Computed values

| formula | symmetry | lab value | functional | result |
|---|---|---|---|---|
| Mn5Si3-type Zr$_{5}$Si$_{3}$ | P6$_{3}$/mcm | density 5.99 g/cm³ | r²SCAN | density ρ 5.82 g/cm³; energy relative to competing phases 22 meV per atom; cohesive energy 6.17 eV/atom; N(E$_{F}$) 0.37 per eV per atom |
| hexagonal VOs$_{2}$ | P-6 | - | r²SCAN | mean atomic volume 13.9 A^3/atom |
| trigonal CsNaTl$_{2}$W$_{2}$O$_{8}$ | P-3m1 | - | HSE06 | mean atomic volume 19.5 A^3/atom |
| tetragonal CsLiHgCl$_{4}$ | I-4 | - | HSEsol | magnetization M 0.00 μB per atom |
| orthorhombic BaSr$_{2}$RhO$_{5}$ | Immm | - | r²SCAN | maximum on-site magnetic moment 0.42 μ_B; volume magnetization μ$_{0M}$ 0.00 T; FM stabilisation energy against the most favourable competing order -3 meV per magnetic atom |
| monoclinic caesium copper trichloride (CsCuCl$_{3}$) | P2$_{1}$/c | - | r2SCAN+rVV10 | formation energy from the elements -1.44 eV/atom |
| tetragonal TlAl$_{2}$ClF$_{6}$ | P4bm | - | r²SCAN | magnetization M 0.00 μB per atom |
| PO2Br | P41 | - | r2SCAN+rVV10 | formation energy from the elements -1.56 eV/atom |